First-principles data

* CO-adsorbed hydroxylated m-ZrO2 (-111) surface, 4.5 bridging OH groups/nm², coverage 0.75 per nm², intact: r2SCAN+rVV10 surface deformation energy 0.03 eV, E_def(adsorbate) 0.00 eV, E_int between the deformed adsorbate and surface -0.54 eV, nonlocal vdW term of the adsorption energy -0.14 eV, change in zero-point vibrational energy on adsorption 0.05 eV, highest adsorbate harmonic frequency 2213 cm^-1
* SiH3(NEt2) adsorbed on bare Si(100), with buckled dimers (p(2×2)), coverage 0.85 per nm², intact: r2SCAN+rVV10 (remark: at best metastable, as a reacted form is lower in r2SCAN+rVV10) surface deformation energy 0.47 eV, E_def(adsorbate) 0.67 eV, E_int between the deformed adsorbate and surface -2.86 eV, nonlocal vdW term of the adsorption energy -0.48 eV
* acetic acid adsorbed on bare α-quartz SiO2(0001), closed by siloxane bridges, coverage 0.70 per nm², intact: r2SCAN+rVV10 surface deformation energy 0.02 eV, E_def(adsorbate) 0.00 eV, E_int between the deformed adsorbate and surface -0.39 eV, nonlocal vdW term of the adsorption energy -0.16 eV
* SiH4 on amorphous Si3N4 (4.3 NH2 and 4.3 NH per nm²), coverage 0.86 per nm², intact: r2SCAN+rVV10 (remark: one small patch, and a learned potential made the glass; the surface is metastable, as it has a lower form) surface deformation energy 0.02 eV, E_def(adsorbate) 0.03 eV, E_int between the deformed adsorbate and surface -0.42 eV, nonlocal vdW term of the adsorption energy -0.20 eV, change in zero-point vibrational energy on adsorption 0.06 eV, highest adsorbate harmonic frequency 2267 cm^-1
* adsorbed W(CO)6 on clean Pnma NiSi(010), with b the shortest cell edge, coverage 0.89 per nm², intact: r2SCAN+rVV10 (remark: the thin slab distorts; the surface is metastable, as it has a lower form; a bond of the surface opens) surface deformation energy 0.82 eV, E_def(adsorbate) 3.58 eV, E_int between the deformed adsorbate and surface -6.24 eV, nonlocal vdW term of the adsorption energy -0.83 eV
* SiH2(NEt2)2 adsorbed on amorphous HfO2 with 6.7 OH per nm², coverage 0.42 per nm², intact: r2SCAN+rVV10 (remark: one small patch, and a learned potential made the glass) surface deformation energy 0.10 eV, E_def(adsorbate) 0.13 eV, E_int between the deformed adsorbate and surface -1.57 eV, nonlocal vdW term of the adsorption energy -0.81 eV
* SiH(NMe2)3 adsorbed on bare W(110), coverage 0.88 per nm², intact: r2SCAN+rVV10 (remark: at best metastable, as a reacted form is lower in r2SCAN+rVV10) surface deformation energy 0.41 eV, E_def(adsorbate) 3.04 eV, E_int between the deformed adsorbate and surface -5.73 eV, nonlocal vdW term of the adsorption energy -1.18 eV
* AlCl3 adsorption on diamond(100)-(2 × 1) with both dimer atoms each bearing one H, coverage 0.99 per nm², intact: r2SCAN+rVV10 surface deformation energy 0.01 eV, E_def(adsorbate) 0.07 eV, E_int between the deformed adsorbate and surface -0.55 eV, nonlocal vdW term of the adsorption energy -0.32 eV, change in zero-point vibrational energy on adsorption 0.01 eV, highest adsorbate harmonic frequency 605 cm^-1
* bis(N,N'-diisopropylacetamidinato)manganese adsorbed on hydroxylated α-Al2O3(0001), with 15.3 bridging OH per nm², coverage 0.73 per nm², intact: r2SCAN+rVV10 surface deformation energy 0.05 eV, E_def(adsorbate) 0.13 eV, E_int between the deformed adsorbate and surface -1.41 eV, nonlocal vdW term of the adsorption energy -0.90 eV
* ZnCl2 on the bare copper (111) surface, coverage 1.14 per nm², intact: r2SCAN+rVV10 (remark: at best metastable, as a reacted form is lower in r2SCAN+rVV10) surface deformation energy 0.19 eV, E_def(adsorbate) 1.44 eV, E_int between the deformed adsorbate and surface -3.28 eV, nonlocal vdW term of the adsorption energy -0.42 eV, change in zero-point vibrational energy on adsorption 0.00 eV, highest adsorbate harmonic frequency 280 cm^-1
* HexSH adsorbed on bare θ-TaN(0001), ending in Ta, coverage 1.12 per nm², intact: r2SCAN+rVV10 (remark: the surface is metastable, as it has a lower form; at best metastable, as a reacted form is lower in r2SCAN+rVV10) surface deformation energy 0.06 eV, E_def(adsorbate) 0.10 eV, E_int between the deformed adsorbate and surface -2.93 eV, nonlocal vdW term of the adsorption energy -0.66 eV
* HfCl4 on an unsupported h-BN monolayer, coverage 0.74 per nm², intact: r2SCAN+rVV10 surface deformation energy 0.01 eV, E_def(adsorbate) 0.00 eV, E_int between the deformed adsorbate and surface -0.42 eV, nonlocal vdW term of the adsorption energy -0.28 eV, change in zero-point vibrational energy on adsorption 0.01 eV, highest adsorbate harmonic frequency 397 cm^-1